Compound & System & Functional & Remark & Dopant or impurity segregation energy, bulk Cu substitutional site as zero (negative if trapped) [eV] \\
\hline
P at the Σ9 (111)/(-1-15)[1-10] asymmetric tilt grain boundary in fcc Cu & substituting for Cu 1.5 Å from the boundary plane, one solute atom per 1.00 nm² & r2SCAN & this method missed its lab check & -0.33 \\